Calculated properties

Task: estimate the r²SCAN result for a C-on-Si antisite defect next to a C-on-Si antisite defect in 4H-SiC (P6_3mc, hexagonal) (4H polytype, +1 charge state, C1 symmetry).
Answer: mean carbon–carbon neighbour distance (3 neighbours) for the defect's C lying closer to its nearest C 1.534 angstrom, C–C distance, 4th shortest at the defect 1.569 angstrom and net integrated spin magnetization 1 Bohr magnetons

Task: estimate the HSE06 result for a vanadium-on-Ta substitution in ferroelectric LiTaO3 (remark: a less sure level; less sure for a partly filled d or f shell; a charge may not be stable; the carriers may be the host's own; the host's gap is unsure; this method missed its lab check).
Answer: (+3/+4) charge transition level above the VBM 1.05 eV, (+3/+4) charge transition level below the CBM 4.38 eV, (+2/+3) charge transition level above the VBM 1.25 eV and (+2/+3) charge transition level below the CBM 4.17 eV

Task: estimate the HSE06 + one-dimensional multiphonon theory result for a La-on-Al substitution next to an O vacancy in corundum (Al2O3) (μ_tot(q = -1) = 1 μB, μ_tot(q = -2) = 0 μB) (remark: the spin is unsure; depends on where the coupling is taken; such values missed their lab check badly, and real capture can be far faster).
Answer: electron capture cross section by direct multiphonon emission at 300 K for the defect in charge state -1 1.6e-20 cm², electron capture cross section by direct multiphonon emission at 150 K for the defect in charge state -1 7.1e-22 cm², electron capture cross section by direct multiphonon emission at 450 K for the defect in charge state -1 1.1e-19 cm², electron capture coefficient Cn at 300 K by direct multiphonon capture, initial charge state -1 3.1e-13 cm³/s and activation energy of the electron capture cross-section near 300 K, charge state -1 0.13 eV

Task: estimate the r²SCAN result for a freestanding 1.84-nm-thick (001)-oriented thin film of PdSi (Pnma, orthorhombic) (24-atomic-layer slab, Si-terminated on both sides, unrelaxed spacing of 0.73 Å to the subsurface Pd layer) (remark: this method missed its lab check on elements' work functions).
Answer: WF 4.69 eV

Q: What does RPBE give for Fe adatom at a close-packed Ni(100) step?
A: The shortest distance to an Ni atom at the bottom of the step is 2.35 angstrom, the Bader charge at the step's foot is 0.37 e and the magnitude of the Hirshfeld-partitioned spin moment at the step foot is 3.26 Bohr magnetons.

Task: estimate the r²SCAN+rVV10//rev-vdW-DF2 result for the reaction (CH3)2NNH2* → CH3N(CH2)NH2* + H* on Ru(0001) precovered with 4.9 C2H5 per nm² (1.02 nm² cell) (remark: the same calculation in rev-vdW-DF2 missed its lab check on clean surfaces' barriers; the layer has a lower arrangement that the search missed; the search may have missed a lower arrangement of the layer; any barrier to entering the layer is left out).
Answer: transition-state energy relative to the gas-phase reactant -0.31 eV

Task: estimate the r²SCAN with semicore states result for an O atom (bonded to 3 In at 2.02 to 2.10 Å) in amorphous indium-zinc oxide (5:1 In:Zn) (quenched structure 4, no defects) (remark: such values missed their lab check; a learned potential made the glass).
Answer: C_Q(¹⁷O) 4.94 MHz

Q: What does HSE06 give for Fe migration by the interstitial mechanism in α-quartz GeO2 (P3121) (path: the lowest for long-range travel along one line, charge +3) (remark: not checked against measurements)?
A: The diffusion barrier is 0.35 eV and the activation volume for migration (positive when the barrier increases with pressure) is 6.2 Å³.

Q: What does HSE06 give for a Si atom (bonded to 2 Si at 2.34 to 2.35 Å and 2 Ge at 2.38 to 2.44 Å; 3.9 Å from the defect's centre; 4.9 Å into the Si0.5Ge0.5 from the interface) at a Si vacancy (charge -2; 7.7 Å into the Si0.5Ge0.5 from the interface) in a stack of pseudomorphic Si0.5Ge0.5 layer on the Si(001) substrate (remark: one small model of the interface; not converged with the cell's size)?
A: The net charge on Si from ground-state IAO population analysis is -0.01 e.

Q: What does r²SCAN+rVV10 give for interstitial H near the interface of h-BN on monolayer MoS2 (3.6 Å into the h-BN from interface 2, bonded to 1 N at charge +1, bonded to 2 B at charge -1, Fermi level at the VBM of monolayer MoS2, against H2 molecules) (remark: one site in one model; includes a wider rearrangement of the stack; not converged with the cell's size; not checked against measurements)?
A: The defect formation energy in charge state -1 is 4.10 eV.

Task: estimate the HSE06 on r²SCAN geometries result for an O atom (bonded to 2 In and 1 Ga; 2.02 Å from the defect) at interstitial H (charge +1; as a hydroxyl; nearest metals Ga at 2.6 Å, In at 2.7 Å, In at 2.8 Å, In at 2.8 Å and Ga at 3.1 Å) in amorphous indium-gallium oxide (2:1 In:Ga) (remark: such values missed their lab check; a learned potential made the glass).
Answer: C_Q(¹⁷O) 4.28 MHz

Q: What does r²SCAN-D4/SMD//B3LYP-D4 with no outer waters give for the aqueous conversion of [TeO2F2]²⁻ (seesaw, singlet) to [TeOF2(OH)2]²⁻ (square pyramidal, singlet) (water gained or lost referenced to the liquid) (remark: not checked against measurements)?
A: The ΔG° at 25 °C is 19.7 kJ/mol.

Q: What does r²SCAN+rVV10//rev-vdW-DF2 give for HI* dissociation into H* and I* on CH2CHCH2-covered Mo(110) (CH2CHCH2 coverage 2.7 nm⁻²) (supercell area of 1.12 nm²) (remark: the same calculation in rev-vdW-DF2 missed its lab check on clean surfaces' barriers; any barrier to entering the layer is left out)?
A: The transition-state energy relative to the gas-phase reactant is -0.50 eV.

Task: estimate the r²SCAN+rVV10 result for a 2-atom Bi cluster on bare CoSi2(111), ending in a Si-Co-Si trilayer (unreacted with the surface) (remark: this method missed its lab check).
Answer: energy of the heaped or upright form relative to the flat-lying form 3.16 eV

Q: What does r²SCAN+rVV10//rev-vdW-DF2 give for bond scission in Mo(NH)(PF3)4* to give Mo(PF3)4* and NH* on a β-Mo2N(001) slab terminated by Mo and N atoms (remark: the same calculation in rev-vdW-DF2 missed its lab check; a bond is so stretched that an adsorbate may be little more than its pieces; further bonds break past the saddle)?
A: The ETS − EIS, with the adsorbed reactant as initial state is 0.51 eV.

Q: What does transition-state theory on HSE06-D3(BJ)//r²SCAN+rVV10 give for the reaction N-Ta(NMe2)4* + N2H4 → N-Ta(NMe2)3(NHNH2)* + HNMe2 (co-reactant's ligand exchange; following N-H* + Ta(NMe2)5 → N-Ta(NMe2)4* + HNMe2; the grafted Ta is bonded to one NH of the surface) on β-Si3N4(0001) surface with 6.0 NH2/nm² and 6.0 NH/nm² (cell area 1.50 nm²) (remark: r2SCAN+rVV10 missed its lab check on barriers; a higher saddle may lie on the way)?
A: The decadic logarithm of the unimolecular rate constant (s⁻¹) for reaction of the adsorbed complex at 100 °C is -5.1, the decadic logarithm of the unimolecular rate constant (s⁻¹) for reaction of the adsorbed complex at 200 °C is -1.4, the decadic logarithm of the unimolecular rate constant (s⁻¹) for reaction of the adsorbed complex at 300 °C is 1.1 and the decadic logarithm of the unimolecular rate constant (s⁻¹) for reaction of the adsorbed complex at 400 °C is 2.8.

Task: estimate the HSE06 on r²SCAN+rVV10 geometries result for rs-GaN with 12.5 cation% Zn and 12.5 cation% Sn (0 GPa, Ga36Zn6Sn6N48 quasirandom supercell, single configuration) (remark: not checked against measurements).
Answer: VBO vs. wurtzite phase, anion-site alignment -0.17 eV and conduction band edge position relative to the wurtzite conduction band edge, aligned at the anions -0.40 eV

Q: What does RPBE on rescaled r²SCAN geometries give for a free-standing [110] NW (diameter 1.57 nm) of TaP (I4_1md, tetragonal) (modeled as a periodic Ta29P29 cell of 58 atoms) (remark: this method missed its lab check on elements' work functions; partly reconstructed from the ideal cut)?
A: The WF is 4.07 eV.

Q: What does r²SCAN give for a Ga atom (with a share of the trapped electrons; neighbours O at 1.87, 1.89 and 1.89 Å; nearest metal Zn at 2.41 Å; 1.49 Å from the defect) at an O vacancy with one H 2.3 Å away (charge -1; as H on metal; the missing O was bonded to 1 Ga and 3 Zn; the metals nearest to the vacant site are Zn at 1.3 Å, Ga at 1.5 Å, Zn at 2.0 Å, Zn at 2.4 Å and Zn at 3.5 Å) in amorphous gallium-zinc oxide (1:5 Ga:Zn) (remark: not checked against measurements; a learned potential made the glass; metals trap two of the electrons, and in HSE06 such forms are almost never as stable as charge +1; without the cell's charged background, about 0.2 eV higher per unit of positive charge; with the core hole its sign may differ)?
A: The initial-state chemical shift of the Ga 1s binding energy from its mean in the defect-free film is -0.31 eV and the initial-state contribution to the Ga 1s binding energy shift, referenced to the same atom with no defect present is 0.25 eV.

Q: What does HSE06 give for an Au-on-Zn substitution in ordered Mg0.125Zn0.875Se (F-43m, cubic) (ordered compound, not a random alloy, Wyckoff site 4b, 4 × Se at d_avg = 2.47 Å)?
A: The closest gold–selenium distance, charge state +1 is 2.52 angstrom, the distance of the Au atom from the lattice site, charge +1 is 0.11 angstrom, the closest gold–selenium distance, charge state 0 is 2.55 angstrom, the distance of the Au atom from the lattice site, charge 0 is 0.06 angstrom, the closest gold–selenium distance, charge state -1 is 2.52 angstrom and the distance of the Au atom from the lattice site, charge -1 is 0.10 angstrom.

Task: estimate the r²SCAN result for O at the Σ5 (210)[001] symmetric tilt grain boundary in fcc Au (one solute atom per 0.76 nm²) (remark: only its sign was checked against measurements).
Answer: solute-induced change in the work of separation per solute atom in the Rice-Wang model, solute staying where cleavage leaves it (negative = embrittling) -0.74 eV and ΔW_sep (solute at its as-cleaved surface site) -0.16 J m-2

Q: What does rev-vdW-DF2 with spin-orbit coupling give for PtSSe (Se-Pt-S from the top) on HfS2 in the AbC AbC stacking (site letters run upward, cations lowercase and anions uppercase, layers constrained to equal in-plane lattice constants) (remark: not checked against measurements)?
A: The E_VBM − E_vac (top-side vacuum, k at 0.28 of Γ→K) is -5.459 eV, the layer 1 contribution to the VBM (layers counted from the bottom) is 17 %, the layer 2 contribution to the VBM (layers counted from the bottom) is 83 %, the vacuum-aligned CBM at M (top-side vacuum reference) is -4.794 eV, the CBM weight on layer 1 from the bottom is 99 % and the CBM weight on layer 2 from the bottom is 1 %.

Q: What does CCSD(T)//ωB97X-D3(BJ) give for gaseous CuCp(CO) (name: carbonyl(cyclopentadienyl)copper) (remark: not checked against measurements; the ion is at best metastable)?
A: The electron affinity E(optimized neutral) − E(optimized anion) is -0.36 eV and the anion vertical detachment energy is 0.68 eV.

Task: estimate the r²SCAN+rVV10 on r²SCAN geometries result for an extra Ir atom in porous organosilicate dielectric (SiCOH) with 2 CH3 : 3 Si (charge state +1, averaged over cells) (remark: not checked against measurements; the glass is a bond-switching model; a lower path may be missing; a saddle is unconfirmed).
Answer: Em (10 Å, from lowest-energy site) 3.70 eV

Task: estimate the LDA result for Sc-doped tetragonal (P42/nmc) Hf0.25Zr0.75O2 with Sc on 12.5% of cation sites and compensating vacancies on 3.12% of O sites (0 GPa, Zr21Hf7Sc4O62 quasirandom supercell, single configuration) (remark: not checked against measurements).
Answer: calculated E_gap (counting any defect levels) 3.88 eV

Task: estimate the LAK on r²SCAN geometries result for an O atom (bonded to 2 In, 1 Ga and 1 Zn; to 1 In, 1 Ga and 1 Zn without the defect; 3.79 Å from the defect) at an O vacancy holding one H (charge +1; as H on metal; the missing O was bonded to 1 In, 1 Ga and 1 Zn; nearest metals Zn at 1.9 Å, In at 2.2 Å, In at 3.0 Å, Zn at 3.1 Å and Zn at 3.1 Å) in non-crystalline In–Ga–Zn oxide with [In]:[Ga]:[Zn] = 2:1:3 (remark: such values missed their lab check; a learned potential made the glass; includes a lasting rearrangement of the glass).
Answer: C_Q(¹⁷O) 3.18 MHz

Task: estimate the r²SCAN result for WC (P-6m2, hexagonal) (WC structure, uniaxial tensile stress along [2-1-10] superimposed on a constant 8 GPa hydrostatic pressure, stress and strain measured from the pressurized state).
Answer: smallest tungsten–carbon separation at maximum stress between atoms that were neighbours at zero strain 2.13 angstrom and max. W-C interatomic distance at max. stress (zero-strain neighbor list) 2.34 angstrom

Task: estimate the B2GP-PLYP-D3(BJ)//ωB97X-D3(BJ) result for the gas-phase dissociative ionization e⁻ + BBr3(NHMe2) → BBr3 + HNMe2⁺ + 2 e⁻ (remark: not checked against measurements).
Answer: thermochemical threshold at 0 K 9.64 eV

Q: What does ωB97X-D3(BJ) give for gaseous Pt(C2Me2)(CO)2⁻ (doublet, anion of: (2-butyne)dicarbonylplatinum) (remark: more diffuse functions might bind the anion more; the ion is at best metastable)?
A: The zero-point energy is 2.734 eV.

Q: What does HISS give for V_O near the a-La2O3/a-SiO2 interface (4.1 Å from interface 1 in a-La2O3, coordinated by 4 La) (remark: one site in one model; a nearby site is lower; a lower state of another sort isn't counted; not converged with the cell's size; a lower structure may be missing; the same calculation in HSE06 missed its lab check)?
A: The disproportionation energy U_eff for 2 D^q → D^(q+1) + D^(q−1), q = +1 is 0.93 eV.

Task: estimate the DD-PBE0 on HSE06 geometries result for a Ba-on-Hf substitution next to a Ta-on-Hf substitution in monoclinic HfO2 (P2_1/c, monoclinic) (defect charge -2, electron spin 1/2, point symmetry ~C1).
Answer: total net spin on barium atoms 0.00 electrons, total net spin on hafnium atoms 0.08 electrons, total net spin on oxygen atoms 0.26 electrons and total net spin on tantalum atoms 0.66 electrons

Q: What does HSE06 on r²SCAN+rVV10 geometries give for vacancy-compensated Sc-doped Pca2₁ ZrO2, Sc on 12.5% of cation sites and vacancies on 3.12% of O sites ((001) film, +2% biaxial strain, Zr28Sc4O62 SQS cell, homogeneous polarization switching via Pbcm with O crossing the cation planes) (remark: the polar phase is strongly distorted)?
A: The calculated E_gap (at the transition state) is 4.59 eV.